Computed values

| Formula | Symmetry | System | Functional | Remark | Net moment [μB/atom] |
|---|---|---|---|---|---|
| Gd2O2Te | I4/mmm | (1 0 1) slab, 11.2-Å-thick slab | r²SCAN | - | 2.80 |
| CdCo2F6 | P-31m | (10-10) surface, 17.9 Å film | HSE06 | - | 0.67 |
| AlGa2Gd3Ni3 | Amm2 | - | r²SCAN | - | 2.46 |
| CoNi5 | Cmmm | (1 0 0) slab, 10.4-Å-thick slab | HSE06 | doubtful: the run may have ended in a false, metastable or unconverged electronic or spin state | 1.05 |
| Al6Co2Ni3Ru | P2/m | (1 0 0) slab, 18.1-Å-thick slab | GGA-PBEsol | - | 0.03 |
| Al3Co4Ta | I4/mmm | (1 0 0) slab, 8.2-Å-thick slab | HSE12 | - | 0.58 |
| Co3Zn | P4/mmm | (1 1 0) slab, 8.9-Å-thick slab | LDA (VWN) | - | 1.16 |
| Ir2Si2U | P4/nmm | (1 0 0) slab, 8.1-Å-thick slab | PBEsol+SOC | not the ground state | 0.24 |